Simulation summary

rev-vdW-DF2 gives the transition state for O penetration into the Rh(100) surface (the most weakly bound atom of an adsorbed layer of 10.4 O atoms/nm² (6 per cell), with the others left on the surface, between its most stable site up to 2.15 Å deep and that 2.15 to 4.3 Å deep) (remark: the layer reconstructs the surface, and other reconstructions may be lower) a maximal host-lattice displacement u_max produced jointly by all O atoms in the cell of 1.90 Å and a total host strain energy E_strain from all O atoms in the cell of 4.72 eV.
DFT (r2SCAN) gives an In atom (bonded to 6 O at 2.12 to 2.34 Å) in amorphous 5:1:3 indium-gallium-zinc oxide (pristine, quenched model 1) (remark: such values missed their lab check, which had only other elements; a learned potential made the glass) a ¹¹⁵In quadrupolar coupling constant C_Q of -109 MHz and a η (EFG) of 0.19.
r2SCAN+rVV10 predicts that bis(2,4-dimethylpentadienyl)ruthenium adsorbed on a full inhibitor layer of butanethiol (bound by BuSH → C4H9S* + ½ H2; 5.7 per nm²), less one molecule per cell, on bare ruthenium(0001) (surface cell area 1.57 nm²) has an interatomic distance of the closest molecule–inhibitor hydrogen–hydrogen pair of 2.09 Å, a z-position of the precursor Ru relative to the top heavy atom of the undisturbed layer of 2.2 Å and an adsorbate net charge from Bader analysis of 0.01 e.
optB88-vdW//rev-vdW-DF2 gives SiHF₃(ads) → SiF₃(ads) + H(ads) on Si-terminated TaSi₂(101̄2) (remark: the same calculation in rev-vdW-DF2 missed its lab check; no saddle, as the path falls straight to the products) an energy of the highest point on the proposed path relative to the adsorbed reactant of 0.13 eV and an E_max of the proposed path vs. gas-phase reactant of -0.17 eV.
r2SCAN+rVV10 predicts that Sc-doped polar orthorhombic ZrO₂ (Pca2₁) with Sc on 6.25% of cation sites and charge-compensating vacancies on 1.56% of O sites ((111) film, -1% epitaxial strain, one Zr₃₀Sc₂O₆₃ SQS supercell) has an effective coordination number around Sc of 6.3, an average bond length of Sc of 2.133 Å, an effective coordination number around Zr of 6.7, an average bond length of Zr of 2.137 Å, an effective coordination number around O of 3.4 and an average bond length of O of 2.135 Å.
r2SCAN+rVV10 + transition-state theory with a kT/h prefactor gives a Ge dangling bond (backed by two Si and one Ge) near the interface of SiO2 on relaxed Si0.5Ge0.5(001) (0.5 Å into the Si0.5Ge0.5 from interface 2, total charge 0, reaction: Ge• + H2 → Ge-H + H) (remark: one path at one site in one model; the released atom ends up bonded, not free; more than one step, with one saddle converged; the same calculation in HSE06 missed its lab check) a log10 kf (kf in s⁻¹, ZPE-corrected) at 125 °C of -4.7 and a log10 kf (kf in s⁻¹, ZPE-corrected) at 400 °C of 2.8.
r2SCAN+rVV10 gives a top Ga atom (originally bonded to 3 N and 3 F) carrying 1 acac (the surface has 1 F fewer) on GaN(0001), with three F for every four top Ga atoms (1.40 nm² supercell) (remark: the polar slab has an unscreened field) a Bader charge of the Ga atom of 1.83 e, a Q_Bader(ligands, total) of -0.56 e, an outward displacement Δz of the gallium atom of -0.01 Å, a minimum Ga-surface bond length of 1.95 Å and a remaining back-bond count of the Ga atom to the surface of 3.
DFT (r2SCAN) predicts that interstitial O in amorphous In-Ga oxide (In:Ga = 2:1) (charge -2, as an oxide ion, with O bonded to Ga at 2.04 Å, In at 2.08 Å, In at 2.19 Å, In at 2.22 Å) (remark: a learned potential made the glass) has an ω_max of the defect (harmonic, host fixed) of 548 cm⁻¹ and an AIM charge q(O) of that atom of -1.30 e.
unimolecular rate theory on r2SCAN-D4//PBE0-D3(BJ) predicts that gaseous Al(EtCp)(CH3)2 (10 Pa in 100 Pa of N2) (remark: the same calculation in ωB97M-V missed its lab check on main-group rates) has a log₁₀ k_uni,tot (s⁻¹), upper bound for one-step decomposition at T = 100 °C of -8.5, a log₁₀ k_uni,tot (s⁻¹), upper bound for one-step decomposition at T = 200 °C of -3.9, a log₁₀ k_uni,tot (s⁻¹), upper bound for one-step decomposition at T = 300 °C of -0.8, a log₁₀ k_uni,tot (s⁻¹), upper bound for one-step decomposition at T = 400 °C of 1.4 and a temperature where the upper bound to the summed rate of one-step unimolecular decomposition pathways equals 0.01 s⁻¹ of 255 °C.
ωB97M-V//ωB97X-D3(BJ) gives the gas-phase dissociation CH2=CF⁻ → C2HF⁻ + H (parent molecule: 1-fluorovinyl radical) (remark: not checked against measurements) a ΔE of dissociation at 0 K of 4.00 eV.
rev-vdW-DF2//r2SCAN+rVV10 gives the reaction Hacac → acac* + H* (by O-H scission; Hacac = acetylacetone (enol)) on a-Ta₂O₅ with an OH site density of 4.7 sites/nm² (surface cell area 1.27 nm²) (remark: not checked against measurements; one patch of a glass that a learned potential made; the product is barely a minimum; the slab has a lower form) an adsorbed-product state energy with respect to the isolated reactants of -0.99 eV.
r2SCAN+rVV10 predicts that Pca2₁ ZrO₂ with 6.25% Ce on the cation sites ((111) layer under equibiaxial strain of -1%, one Zr₃₀Ce₂O₆₄ special quasi-random cell, domain-wall-free switching through Pbcm with oxygen displaced across the cation layers) has an average anion displacement relative to the cations of 0.701 Å and a mean effective charge of an anion over its switching displacement of -2.03 e.